Simulation summary

When complex of one oxygen vacancy and 2 hydrogen atoms near the a-Hf₀.₅Zr₀.₅O₂/a-SiO₂ interface (z = 1.2 Å into amorphous Hf₀.₅Zr₀.₅O₂, with z = 0 at interface 1) is calculated with HISS (remark: one site in one model; a metastable level in HSE06; the passivant doesn't stay bonded at the defect; a nearby site is lower; a lower state of another sort isn't counted; its depth differs with its charge; the same calculation in HSE06 missed its lab check), the transition level above valence band of amorphous Hf0.5Zr0.5O2 (+4/+3) is 4.90 eV.